- CdHg4SSe4 in Imm2, (010) surface, 8.6 Å film: HSE12s electron affinity 4.6 eV
- CdSn5Se6 in C2/m, (010) slab, 18.8 Å thick: LAK electron affinity 4.0 eV
- CuZnAs in F-43m, (110) slab, 4.1 Å thick: DFT-r2SCAN electron affinity 3.5 eV
- Ga2Al3P5 in C2, (100) surface, 4.3 Å film: DFT-HSE06 electron affinity 4.4 eV
- magnesium silicide (Mg2Si) in Pnma, (001) slab, 4.0 Å thick: DFT-r2SCAN electron affinity 2.9 eV
- Sr3SSe2 in P-3m1, (11-20) slab, 6.5 Å thick: HISS electron affinity 2.2 eV
- BeCd3S2Te2 in R3m, (11-20) slab, 4.2 Å thick: DFT-r2SCAN electron affinity 3.4 eV
- ordered Mg0.25Hg0.75Se0.25Te0.75 in R3m, (11-20) slab, 4.5 Å thick: WC electron affinity 3.6 eV
- cesium hexafluoroaurate (CsAuF6) in R-3m, (11-20) slab, 8.1 Å thick: r²SCAN+rVV10 electron affinity 6.3 eV
- Li2Ba2ZrS5 in C2/m, (010) slab, 8.0 Å thick: mTASK electron affinity 1.8 eV
- YZnPS in R-3m, isolated sheet, 2L: rev-vdW-DF2 (remark: doubtful: the cell isn't fully relaxed) electron affinity 5.4 eV
- ordered Sr0.5Ca0.5Te2 in P4/nbm, (100) slab, 13.7 Å thick: DFT-r2SCAN electron affinity 3.8 eV